{"formula": "HfO2 (amorphous, bare surface)", "case": "reaction [C6H5N]H* + Hf(NMe2)4 → [C6H5N]Hf(NMe2)3* + HNMe2 (Hf(NMe2)4 = tetrakis(dimethylamido)hafnium) at a full inhibitor layer of aniline (bound by aniline → C6H6N* + H*; 1.7 per nm²), less one molecule per cell,, surface cell area 1.19 nm²", "xc": "r2SCAN+rVV10", "remark": "one patch of a glass that a learned potential made; the reference layer relaxed to a lower form", "shorter reacting H-N distance at the transition state [Å]": 1.26, "longer reacting H–N bond distance at the saddle point [Å]": 1.37, "shorter reacting Hf-N distance at the transition state [Å]": 2.30, "longer reacting Hf–N bond distance at the saddle point [Å]": 2.39}